With r2SCAN-L, we obtain for HfZr2Se3Te2S (Cm) (remark: doubtful: it includes the strain energy of another functional's geometry) a formation energy of -1.4 eV per atom.

With PET-OMat-S+D3(BJ) (machine-learned potential), we obtain for perovskite SrHfS3 (Pnma) a formation energy of -2.0 eV per atom.

Calculations on Ga4 Mn1 O8 Zn1 (#216) with GGA-PBEsol yield a formation energy of -1.9 eV per atom.

With HSE, we obtain for Mg1 Ni1 Sc1 (#63) (remark: doubtful: it includes the strain energy of another functional's geometry) a formation energy of -0.3 eV per atom.

Calculations on Cd5 S8 Sn3 (#25) with GGA-PBEsol yield a formation energy of -0.5 eV per atom.

With r²SCAN, we obtain for Co7 Ir1 Rh6 (#156) (remark: doubtful: it includes the strain energy of another functional's geometry) a formation energy of 0.0 eV per atom.

Calculations on PdAuCu2Sn2 (Imma) with LDA (remark: doubtful: it includes the strain energy of another functional's geometry) yield a formation energy of -0.2 eV per atom.

Calculations on Co4 Ir1 (#87) with r²SCAN yield a formation energy of 0.0 eV per atom.